Computed values

With DFT-r2SCAN, we obtain for the scandium iridium silicide ScIrSi (space group Pnma) a Drude plasma energy ħΩ_p of 1.91 eV, a √⟨v_F²⟩ of 2.93 ×10⁵ m/s, a ρ_0 × λ of 41.3 ×10⁻¹⁶ Ω m², a smallest principal plasma frequency of 1.50 eV, a max. plasma freq. of 2.10 eV and an electrical resistivity times electron mean free path (ρ·λ) for transport along the best axis of 35.0 ×10⁻¹⁶ Ω m².

With DFT-r2SCAN, we obtain for intermetallic Pd9AgAl2 (space group P4/mmm) a Drude plasma energy ħΩ_p of 4.11 eV, a √⟨v_F²⟩ of 3.53 ×10⁵ m/s, a ρ_0 × λ of 12.3 ×10⁻¹⁶ Ω m², a smallest principal plasma frequency of 3.94 eV, a max. plasma freq. of 4.20 eV and an electrical resistivity times electron mean free path (ρ·λ) for transport along the best axis of 12.1 ×10⁻¹⁶ Ω m².

Calculations on intermetallic HfTi2Pd (space group P4mm) with DFT-r2SCAN yield a Drude plasma energy ħΩ_p of 4.06 eV, a √⟨v_F²⟩ of 3.49 ×10⁵ m/s, a ρ_0 × λ of 10.9 ×10⁻¹⁶ Ω m², a smallest principal plasma frequency of 2.80 eV, a max. plasma freq. of 4.56 eV and an electrical resistivity times electron mean free path (ρ·λ) for transport along the best axis of 8.71 ×10⁻¹⁶ Ω m².

Calculations on Na4Ce3MnS8 (space group R-3m) with DFT-r2SCAN yield a Drude plasma energy ħΩ_p of 0.15 eV, a √⟨v_F²⟩ of 0.13 ×10⁵ m/s, a ρ_0 × λ of 373 ×10⁻¹⁶ Ω m², a smallest principal plasma frequency of 0.04 eV, a max. plasma freq. of 0.18 eV and an electrical resistivity times electron mean free path (ρ·λ) for transport along the best axis of 263 ×10⁻¹⁶ Ω m².